Calculated properties

| Crystal | Symmetry | Method | Remark | Energy of mixing from Al5AsSb4 and Al5AsP4 in the R3m structure [meV/atom] |
|---|---|---|---|---|
| Al10As2Sb3P5 | Pm, #6 | DFT-PBE | doubtful: it includes the strain energy of another functional's geometry | 43.90 |